DFT results

crystal & symmetry & method & result \\
\hline
Cl3LiMn & R-3, #148 & DFT-PBEsol & net spin moment 1.00 μB per atom \\
LaAg2Al3 & P6/mmm & DFT-HSE06 & DOS near E_F (about ±0.4 eV) 0.227 states/eV per atom \\